Q: What does r2SCAN+rVV10 give for black As?
A: The percent change in lattice parameter a per 1% change in volume is -0.01, the relative change in lattice constant b (%) for a volume expansion of 1% is 0.47 and the percentage lattice strain Δc/c at 1% volume dilatation is 0.54.

Task: estimate the DFT-r2SCAN result for beta-Mg2V2O7.
Answer: percent change in lattice parameter a per 1% change in volume 0.16, relative change in lattice constant b (%) for a volume expansion of 1% 0.37 and percentage lattice strain Δc/c at 1% volume dilatation 0.47

Task: estimate the DFT-r2SCAN result for CdZnSi2P4 (I-4).
Answer: percent change in lattice parameter a per 1% change in volume 0.34 and percentage lattice strain Δc/c at 1% volume dilatation 0.32

Task: estimate the DFT-r2SCAN result for Mn5Fe (Cmmm).
Answer: percent change in lattice parameter a per 1% change in volume 0.44, relative change in lattice constant b (%) for a volume expansion of 1% 0.28 and percentage lattice strain Δc/c at 1% volume dilatation 0.28

Task: estimate the DFT-r2SCAN result for Nb4AlC3 (P63/mmc).
Answer: percent change in lattice parameter a per 1% change in volume 0.30 and percentage lattice strain Δc/c at 1% volume dilatation 0.40

Task: estimate the DFT-r2SCAN result for ZrTiN (Pmmn).
Answer: percent change in lattice parameter a per 1% change in volume 0.30, relative change in lattice constant b (%) for a volume expansion of 1% 0.17 and percentage lattice strain Δc/c at 1% volume dilatation 0.53

Task: estimate the r2SCAN+rVV10 result for AgNO2 (Imm2).
Answer: percent change in lattice parameter a per 1% change in volume 0.78, relative change in lattice constant b (%) for a volume expansion of 1% 0.19 and percentage lattice strain Δc/c at 1% volume dilatation 0.03

Task: estimate the DFT-r2SCAN result for Er4YAl15 (R-3m).
Answer: percent change in lattice parameter a per 1% change in volume 0.37 and percentage lattice strain Δc/c at 1% volume dilatation 0.27

Q: What does DFT-r2SCAN give for Hf2ZrC3 (P-3m1)?
A: The percent change in lattice parameter a per 1% change in volume is 0.34 and the percentage lattice strain Δc/c at 1% volume dilatation is 0.33.

Task: estimate the DFT-r2SCAN result for Sc3SiSe2 (C2/c).
Answer: percent change in lattice parameter a per 1% change in volume 0.34, relative change in lattice constant b (%) for a volume expansion of 1% 0.32 and percentage lattice strain Δc/c at 1% volume dilatation 0.35

Task: estimate the DFT-r2SCAN result for HfV2Ga4 (I4/mmm).
Answer: percent change in lattice parameter a per 1% change in volume 0.30 and percentage lattice strain Δc/c at 1% volume dilatation 0.41

Q: What does DFT-r2SCAN give for Tb5NiPb3 (P63/mcm)?
A: The percent change in lattice parameter a per 1% change in volume is 0.24 and the percentage lattice strain Δc/c at 1% volume dilatation is 0.51.

Task: estimate the r2SCAN+rVV10 result for hexagonal Ge2Sb2Te5.
Answer: percent change in lattice parameter a per 1% change in volume 0.21 and percentage lattice strain Δc/c at 1% volume dilatation 0.58

Q: What does DFT-r2SCAN give for Cu4CdZnSn2S8 (P-42m)?
A: The percent change in lattice parameter a per 1% change in volume is 0.33 and the percentage lattice strain Δc/c at 1% volume dilatation is 0.34.

Task: estimate the DFT-r2SCAN result for GdScO3 (Pnma).
Answer: percent change in lattice parameter a per 1% change in volume 0.25, relative change in lattice constant b (%) for a volume expansion of 1% 0.44 and percentage lattice strain Δc/c at 1% volume dilatation 0.31

Task: estimate the DFT-r2SCAN result for CaCu2O4 (I41/a).
Answer: percent change in lattice parameter a per 1% change in volume 0.44 and percentage lattice strain Δc/c at 1% volume dilatation 0.12

Task: estimate the DFT-r2SCAN result for 5H-CaAlSi (P-6m2) (remark: In frozen waves, with the same functional and other k-points, the mode nearest to the one at 17 cm⁻¹ lies at 39, so that frequency is doubtful).
Answer: percent change in lattice parameter a per 1% change in volume 0.16 and percentage lattice strain Δc/c at 1% volume dilatation 0.68

Q: What does DFT-r2SCAN give for Pd8In2Se (P4/mmm)?
A: The percent change in lattice parameter a per 1% change in volume is 0.34 and the percentage lattice strain Δc/c at 1% volume dilatation is 0.33.

Q: What does r2SCAN+rVV10 give for BaCa2Bi2 (P-3m1)?
A: The percent change in lattice parameter a per 1% change in volume is 0.26 and the percentage lattice strain Δc/c at 1% volume dilatation is 0.47.

Q: What does r2SCAN+rVV10 give for MnSeS (R3m)?
A: The percent change in lattice parameter a per 1% change in volume is 0.14 and the percentage lattice strain Δc/c at 1% volume dilatation is 0.71.

Task: estimate the r2SCAN+rVV10 result for rhombohedral Sb2Te3 (R-3m).
Answer: percent change in lattice parameter a per 1% change in volume 0.17 and percentage lattice strain Δc/c at 1% volume dilatation 0.65

Q: What does DFT-r2SCAN give for Pt2Sn3 (P63/mmc)?
A: The percent change in lattice parameter a per 1% change in volume is 0.34 and the percentage lattice strain Δc/c at 1% volume dilatation is 0.32.

Task: estimate the r2SCAN+rVV10 result for Ba3LaS4 (P2/c).
Answer: percent change in lattice parameter a per 1% change in volume 0.33, relative change in lattice constant b (%) for a volume expansion of 1% 0.34 and percentage lattice strain Δc/c at 1% volume dilatation 0.33

Q: What does DFT-r2SCAN give for Sr2RuO5 (Pnma) (remark: In frozen waves, with the same functional and other k-points, the mode nearest to the one at 182i cm⁻¹ lies at 164i, so that frequency is doubtful)?
A: The percent change in lattice parameter a per 1% change in volume is 0.41, the relative change in lattice constant b (%) for a volume expansion of 1% is 0.32 and the percentage lattice strain Δc/c at 1% volume dilatation is 0.26.

Q: What does DFT-r2SCAN give for thortveitite-type Sc2Ge2O7?
A: The percent change in lattice parameter a per 1% change in volume is 0.27, the relative change in lattice constant b (%) for a volume expansion of 1% is 0.47 and the percentage lattice strain Δc/c at 1% volume dilatation is 0.31.

Task: estimate the DFT-r2SCAN result for orthorhombic ZnGeN2 (Pna21).
Answer: percent change in lattice parameter a per 1% change in volume 0.33, relative change in lattice constant b (%) for a volume expansion of 1% 0.35 and percentage lattice strain Δc/c at 1% volume dilatation 0.32

Q: What does r2SCAN+rVV10 give for PtSe2 (R-3m)?
A: The percent change in lattice parameter a per 1% change in volume is 0.03 and the percentage lattice strain Δc/c at 1% volume dilatation is 0.94.

Q: What does DFT-r2SCAN give for SrTaO3 (P4/mbm)?
A: The percent change in lattice parameter a per 1% change in volume is 0.37 and the percentage lattice strain Δc/c at 1% volume dilatation is 0.25.

Q: What does DFT-r2SCAN give for MnHC2O3 (P21/c)?
A: The percent change in lattice parameter a per 1% change in volume is 0.45, the relative change in lattice constant b (%) for a volume expansion of 1% is 0.14 and the percentage lattice strain Δc/c at 1% volume dilatation is 0.63.

Q: What does DFT-r2SCAN give for Nb4CrSi3 (I4/mcm)?
A: The percent change in lattice parameter a per 1% change in volume is 0.32 and the percentage lattice strain Δc/c at 1% volume dilatation is 0.35.

Q: What does DFT-r2SCAN give for tetragonal spinel CuRh2O4?
A: The percent change in lattice parameter a per 1% change in volume is 0.10 and the percentage lattice strain Δc/c at 1% volume dilatation is 0.80.

Task: estimate the DFT-r2SCAN result for chalcopyrite AgInS2 (I-42d).
Answer: percent change in lattice parameter a per 1% change in volume 0.33 and percentage lattice strain Δc/c at 1% volume dilatation 0.35